DFT results

[GGA-PBEsol] tetragonal NaTaN2 in I-42d, #122 (remark: without LO-TO splitting): top optical phonon = 970 cm-1
[PET-MAD-S 1.6 (machine-learned potential)] monoclinic Y4AlCl5 in C2/m, #12 (remark: without LO-TO splitting): top optical phonon = 362 cm-1
[GGA-PBEsol] monoclinic Pb6S5Te in P2/m, #10 (remark: without LO-TO splitting): top optical phonon = 228 cm-1
[PET-OMat-S (machine-learned potential)] orthorhombic Fe3Ir in Pmmn, #59 (remark: without LO-TO splitting): top optical phonon = 243 cm-1
[SevenNet-l3i5 (machine-learned potential)] monoclinic La4GeSb in P21/m, #11 (remark: doubtful: it relaxed to a cell whose proportions differ from the given one's by over 8%; without LO-TO splitting): top optical phonon = 158 cm-1
[PET-OMAD-S (machine-learned potential)] rhombohedral Y2GaTe in R-3m, #166 (remark: without LO-TO splitting): top optical phonon = 191 cm-1
[PET-OMat-S (machine-learned potential)] trigonal Co2AlGe2 in P-3m1, #164 (remark: without LO-TO splitting): top optical phonon = 342 cm-1
[GGA-PBEsol] trigonal Pb5CdS6 in P-3m1, #164 (remark: without LO-TO splitting): top optical phonon = 239 cm-1
[GGA-PBEsol] tetragonal CrMn2Si in P4/mmm, #123 (remark: without LO-TO splitting): top optical phonon = 401 cm-1
[r2SCAN+rVV10] cubic Fe3As in Pm-3m, #221 (remark: doubtful; without LO-TO splitting): top optical phonon = 284 cm-1
[PET-MAD-S 1.6 (machine-learned potential)] tetragonal ordered MgSe0.8Te0.2 in I-4m2, #119 (remark: without LO-TO splitting): top optical phonon = 326 cm-1
[MACE-MPA-0 (machine-learned potential)] Ti2CoNiSi2 in Pmc21 (remark: without LO-TO splitting): top optical phonon = 409 cm-1